First-principles data

When VNb2CN2 (P-3m1) is calculated with r2SCAN (remark: doubtful: a missing or small moment may come from starting with too little spin, or none), the D(E) averaged from about 0.2 eV below to about 0.2 eV above EF is 0.592 states/eV per atom.
We ran MS-B86bl on VMnFeGa (F-43m) (uniaxial [111] strain of +1.2%) (remark: doubtful) and found that its D(E) averaged from about 0.2 eV below to about 0.2 eV above EF is 0.594 states/eV per atom, its avg. Fermi velocity vF is 1.984 10⁵ m/s, its spin polarisation in the vicinity of the Fermi level is -92.94 % and its largest atomic spin magnetic moment is 1.271 μ_B.
We ran WC on Pd5AuCd2 (I4/mmm) and found that its D(E) averaged from about 0.2 eV below to about 0.2 eV above EF is 0.676 states/eV per atom.
When Nb4Au (Fmmm) (-2.4% uniaxial strain along [001]) is calculated with PBEsol, the D(E) averaged from about 0.2 eV below to about 0.2 eV above EF is 0.925 states/eV per atom, the strain energy per atom is 5.503 meV per atom and the σ (uniaxial, tension positive) is -3.942 GPa.
We ran PBEsol on In2Pb7 (P-31m) (remark: doubtful) and found that its D(E) averaged from about 0.2 eV below to about 0.2 eV above EF is 0.419 states/eV per atom.
We ran HSE12s on CrMn2AlB4 (Pmmm) and found that its D(E) averaged from about 0.2 eV below to about 0.2 eV above EF is 0.167 states/eV per atom, its Hill-averaged shear modulus GH is 225.5 GPa, its E_VRH is 537.5 GPa, its ν_VRH is 0.192, its polycrystalline longitudinal sound velocity is 9.960 km s⁻¹ and its transverse acoustic velocity vT in polycrystalline form is 6.151 km s⁻¹.
When InAlPSb (P21/m) is calculated with LDA, the D(E) averaged from about 0.2 eV below to about 0.2 eV above EF is 0.338 states/eV per atom.
We ran PBEsol on Ca2PdAu3In2 (P3m1) and found that its D(E) averaged from about 0.2 eV below to about 0.2 eV above EF is 0.474 states/eV per atom, its Hill-averaged shear modulus GH is 29.32 GPa, its E_VRH is 78.68 GPa, its C11 is 133.2 GPa, its C12 is 80.56 GPa and its C13 is 52.20 GPa.
When RhCu2Al4 (Cmmm) (biaxial ε∥ = -2%, (001) plane) is calculated with optB86b-vdW, the D(E) averaged from about 0.2 eV below to about 0.2 eV above EF is 0.249 states/eV per atom.
When fluorite-type NpH2 (biaxial ε∥ = +1.6%, (001) plane) is calculated with r2SCAN (remark: not the ground state), the D(E) averaged from about 0.2 eV below to about 0.2 eV above EF is 0.892 states/eV per atom, the avg. Fermi velocity vF is 1.743 10⁵ m/s, the spin polarisation in the vicinity of the Fermi level is 64.79 % and the largest atomic spin magnetic moment is 3.570 μ_B.
We ran LDA on MnFeCo3Ni3 (P4mm) (biaxial ε∥ = +2.4%, (001) plane) and found that its D(E) averaged from about 0.2 eV below to about 0.2 eV above EF is 1.368 states/eV per atom, its spin polarisation in the vicinity of the Fermi level is 9.34 % and its largest atomic spin magnetic moment is 2.568 μ_B.
When Ti2RhAl5 (C2/m) is calculated with TM, the D(E) averaged from about 0.2 eV below to about 0.2 eV above EF is 0.564 states/eV per atom.
We ran LDA on Sc2RuPd (Fm-3m) and found that its D(E) averaged from about 0.2 eV below to about 0.2 eV above EF is 0.390 states/eV per atom and its avg. Fermi velocity vF is 4.724 10⁵ m/s.
When HfAgZn2 (Fm-3m) (cell parameters taken from LaAgZn2) is calculated with vdW-DF-cx, the D(E) averaged from about 0.2 eV below to about 0.2 eV above EF is 0.520 states/eV per atom, the avg. Fermi velocity vF is 5.234 10⁵ m/s, the C11 is 33.70 GPa, the C12 is 26.24 GPa and the C44 is -18.04 GPa.
When CoNiCu (P4/nmm) is calculated with LDA, the D(E) averaged from about 0.2 eV below to about 0.2 eV above EF is 0.932 states/eV per atom, the spin polarisation in the vicinity of the Fermi level is -61.31 % and the largest atomic spin magnetic moment is 1.643 μ_B.
When Sc2PSe (Pmmn) is calculated with PBEsol, the D(E) averaged from about 0.2 eV below to about 0.2 eV above EF is 0.325 states/eV per atom.